HSE06 hybrid DFT gives the (11-20) surface of wurtzite InSb (P63mc) (9.2 Å film) an ionization energy of 5.14 eV. Measurements on InSb (F-43m) find an ionisation energy of 4.9 eV.